Calculated properties

Calculations on TlPdNpTe₃ (P2₁/m, No. 11) with r2SCAN+rVV10 yield an average partial charge on thallium by Bader partitioning of 0.51 e, an average partial charge on palladium by Bader partitioning of -0.23 e, an average partial charge on neptunium by Bader partitioning of 1.61 e and an average partial charge on tellurium by Bader partitioning of -0.63 e. With r2SCAN meta-GGA, we obtain for SrCaLa (P4/nmm, No. 129) an average partial charge on strontium by Bader partitioning of 0.40 e, an average partial charge on calcium by Bader partitioning of 0.16 e and an average partial charge on lanthanum by Bader partitioning of -0.54 e. With r2SCAN+U, we obtain for NaNpCl₅ (C2/c, No. 15) an average partial charge on sodium by Bader partitioning of 0.90 e, an average partial charge on neptunium by Bader partitioning of 2.37 e and an average partial charge on chlorine by Bader partitioning of -0.65 e. Calculations on CuAu₁₄Zn (Amm2, No. 38) with r2SCAN meta-GGA yield an average partial charge on copper by Bader partitioning of 0.38 e, an average partial charge on gold by Bader partitioning of -0.07 e and an average partial charge on zinc by Bader partitioning of 0.67 e. Calculations on Fe₁₀OF₁₉ (P1, No. 1) with r2SCAN+U yield an average partial charge on iron by Bader partitioning of 1.64 e, an average partial charge on oxygen by Bader partitioning of -1.21 e and an average partial charge on fluorine by Bader partitioning of -0.80 e. With r2SCAN meta-GGA, we obtain for Mo₅CoRh₆ (Immm, No. 71) an average partial charge on molybdenum by Bader partitioning of 0.72 e, an average partial charge on cobalt by Bader partitioning of 0.19 e and an average partial charge on rhodium by Bader partitioning of -0.63 e. With r2SCAN meta-GGA, we obtain for Nb5Rh6Cu (Immm) an average partial charge on niobium by Bader partitioning of 1.13 e, an average partial charge on rhodium by Bader partitioning of -0.94 e and an average partial charge on copper by Bader partitioning of -0.02 e. Calculations on Ca3Pt2Si4 (C2/m) with r2SCAN meta-GGA yield an average partial charge on calcium by Bader partitioning of 1.44 e, an average partial charge on platinum by Bader partitioning of -2.15 e and an average partial charge on silicon by Bader partitioning of -0.01 e. Calculations on Hf₄Zn₂Al₅ (P2/m, No. 10) with r2SCAN meta-GGA yield an average partial charge on hafnium by Bader partitioning of 0.95 e, an average partial charge on zinc by Bader partitioning of -1.05 e and an average partial charge on aluminum by Bader partitioning of -0.34 e. Calculations on CsSc₂F₇ (Cmmm, No. 65) with r2SCAN meta-GGA yield an average partial charge on cesium by Bader partitioning of 0.94 e, an average partial charge on scandium by Bader partitioning of 2.28 e and an average partial charge on fluorine by Bader partitioning of -0.78 e. With r2SCAN+rVV10, we obtain for La4Pd3Sb8 (P-4m2) an average partial charge on lanthanum by Bader partitioning of 1.53 e, an average partial charge on palladium by Bader partitioning of -0.66 e and an average partial charge on antimony by Bader partitioning of -0.52 e. With r2SCAN meta-GGA, we obtain for Nb2Ir9Cu (P4/mmm) an average partial charge on niobium by Bader partitioning of 1.68 e, an average partial charge on iridium by Bader partitioning of -0.42 e and an average partial charge on copper by Bader partitioning of 0.41 e. With r2SCAN meta-GGA, we obtain for KBa₄Ti₅O₁₄F (P4/mmm, No. 123) an average partial charge on potassium by Bader partitioning of 0.86 e, an average partial charge on barium by Bader partitioning of 1.57 e, an average partial charge on titanium by Bader partitioning of 2.33 e, an average partial charge on oxygen by Bader partitioning of -1.28 e and an average partial charge on fluorine by Bader partitioning of -0.81 e. Calculations on LaAgAs₂ (Fmm2, No. 42) with r2SCAN meta-GGA yield an average partial charge on lanthanum by Bader partitioning of 1.63 e, an average partial charge on silver by Bader partitioning of 0.01 e and an average partial charge on arsenic by Bader partitioning of -0.82 e. Calculations on Sr2Ir4GeSb3 (P-4m2) with r2SCAN meta-GGA yield an average partial charge on strontium by Bader partitioning of 1.41 e, an average partial charge on iridium by Bader partitioning of -1.06 e, an average partial charge on germanium by Bader partitioning of 0.28 e and an average partial charge on antimony by Bader partitioning of 0.37 e. With r2SCAN meta-GGA, we obtain for Tb₂MgPd₂ (P4/mbm, No. 127) an average partial charge on terbium by Bader partitioning of 1.45 e, an average partial charge on magnesium by Bader partitioning of 1.03 e and an average partial charge on palladium by Bader partitioning of -1.97 e. Calculations on Zr₃Ga (Pm-3m, No. 221) with r2SCAN meta-GGA yield an average partial charge on zirconium by Bader partitioning of 0.52 e and an average partial charge on gallium by Bader partitioning of -1.56 e. With r2SCAN+rVV10, we obtain for AgV₄Te₈ (F-43m, No. 216) an average partial charge on silver by Bader partitioning of 0.06 e, an average partial charge on vanadium by Bader partitioning of 1.14 e and an average partial charge on tellurium by Bader partitioning of -0.58 e. With r2SCAN meta-GGA, we obtain for MgNi₆In₆ (Immm, No. 71) an average partial charge on magnesium by Bader partitioning of 1.59 e, an average partial charge on nickel by Bader partitioning of -0.38 e and an average partial charge on indium by Bader partitioning of 0.11 e. Calculations on Cs₂Pt₃US₆ (Fmmm, No. 69) with r2SCAN+rVV10 yield an average partial charge on cesium by Bader partitioning of 0.83 e, an average partial charge on platinum by Bader partitioning of 0.16 e, an average partial charge on uranium by Bader partitioning of 2.08 e and an average partial charge on sulfur by Bader partitioning of -0.70 e. Calculations on Ce3Pb2Sn5 (Cmmm) with r2SCAN meta-GGA yield an average partial charge on cerium by Bader partitioning of 1.32 e, an average partial charge on lead by Bader partitioning of -0.39 e and an average partial charge on tin by Bader partitioning of -0.64 e. Calculations on La2O3 (R-3c) with r2SCAN meta-GGA yield an average partial charge on lanthanum by Bader partitioning of 2.10 e and an average partial charge on oxygen by Bader partitioning of -1.40 e. Calculations on NiZnGa₄ (I4/mcm, No. 140) with r2SCAN meta-GGA yield an average partial charge on nickel by Bader partitioning of -0.58 e, an average partial charge on zinc by Bader partitioning of 0.11 e and an average partial charge on gallium by Bader partitioning of 0.12 e. With r2SCAN meta-GGA, we obtain for MnAu6 (P4/mmm) an average partial charge on manganese by Bader partitioning of 1.10 e and an average partial charge on gold by Bader partitioning of -0.18 e.